According to WC, KCu3O2 [R-3m, No. 166] has a calculated band gap of 1.25 eV.

According to LDA, BaSrZrPbO6 [Pmmm, No. 47] (remark: doubtful) has a hole effective mass (harmonic mean over directions) of 1.129 m0.